DFT results

HgMnTe2 [R-3m], In incorporated on the Hg sublattice, sublattice concentration 1/7
functional: DFT (PBEsol)
average DOS within approximately ±0.4 eV of the Fermi level: 0.517 states/eV per atom
spin polarization near E_F: 2.67 %
total spin magnetic moment of the cell: 23.14 μ_B
max. atomic spin moment m_s: 3.402 μ_B

Ga2Ir4ScMg [P4/mmm]
functional: DFT (PBEsol)
average DOS within approximately ±0.4 eV of the Fermi level: 0.196 states/eV per atom
shear modulus (VRH average): 101.9 GPa
Hill Young's modulus E_H: 263.4 GPa
elastic tensor component C11: 356.4 GPa
elastic tensor component C12: 121.2 GPa
elastic tensor component C13: 158.0 GPa

MoW6Nb [Cmmm], Hf incorporated on the Nb sublattice, sublattice concentration 1/4
functional: vdW-DF2
average DOS within approximately ±0.4 eV of the Fermi level: 0.445 states/eV per atom

Ni3PtGe2 [P4mm], Ga incorporated on the Ge sublattice (next to 5 Ni and 4 Pt), sublattice concentration 1/8
functional: GAM
average DOS within approximately ±0.4 eV of the Fermi level: 0.258 states/eV per atom

AgAuPdSc [I-4m2]
functional: optB88-vdW
average DOS within approximately ±0.4 eV of the Fermi level: 0.405 states/eV per atom

Mo2Ta3 [R-3m], Zr incorporated on the Ta sublattice (next to 7 Mo and 7 Ta), sublattice concentration 1/21
functional: r2SCAN+D3(BJ)-ATM
average DOS within approximately ±0.4 eV of the Fermi level: 0.750 states/eV per atom

InPt2MgBa [I-4m2], Cd incorporated on the In sublattice, sublattice concentration 1/5
functional: DFT (LDA)
average DOS within approximately ±0.4 eV of the Fermi level: 0.456 states/eV per atom

Ru2BaBP [I4mm], neutral missing Ba atom, simulation box of 25 atoms
functional: DFT (PBEsol)
remark: doubtful: the average over energy may be far from the value at the Fermi level itself, and can even change the other way
average DOS within approximately ±0.4 eV of the Fermi level: 0.451 states/eV per atom

MoTaS2Te2, Nb incorporated on the Ta sublattice in a sheet, sublattice concentration 1/6
functional: DFT (PBEsol)
average DOS within approximately ±0.4 eV of the Fermi level: 0.676 states/eV per atom

V2GaC [P63/mmc]
functional: r2SCAN-L
average DOS within approximately ±0.4 eV of the Fermi level: 0.596 states/eV per atom

Pt2IrLa3 [C2/m]
functional: hybrid DFT (HSE06)
average DOS within approximately ±0.4 eV of the Fermi level: 0.481 states/eV per atom

PdFe5 [P2/m]
functional: HSE12s
average DOS within approximately ±0.4 eV of the Fermi level: 0.370 states/eV per atom
spin polarization near E_F: -38.37 %
max. atomic spin moment m_s: 3.514 μ_B